Computed values

RuAl (#221), Ru vacancy
functional: r²SCAN
point-defect relaxation volume from a 216-site supercell calculation: -1.9 Å3
minimum distance between the vacant lattice site and Al: 2.59 Å

H:Si(001)-2×1, band of the Si-H stretch of SiH bonded to three Si (2 modes per cell) at the reacting site after the step H* + H* → H2(g) (with one atom from each of two neighbouring top atoms that aren't dimerised (SiH-H and SiH-H); each site atom also has an outer H), 2.4 nm² per periodic cell
functional: rev-vdW-DF2
remark: not checked against measurements; the product may have lower forms
infrared intensity per cell for polarization perpendicular to the surface: 34 km/mol

CpH adsorbed on Ni/Si-terminated NiSi(010) (axes b < a < c)
functional: rev-vdW-DF2
change in zero-point energy upon adsorption: 0.06 eV
Bader charge on the adsorbate (net): -1.23 e
ΔΦ (after minus before adsorption) at one adsorbate per 1.16 nm²: -0.61 eV
highest-frequency harmonic mode of the adsorbate: 3089 cm⁻¹

surface reaction NH2NH_ads → NH2N_ads + H_ads on single-crystal Ru(10-11)
functional: r2SCAN+rVV10//rev-vdW-DF2
remark: the same calculation in rev-vdW-DF2 missed its lab check
activation energy from the adsorbed reactant: 1.39 eV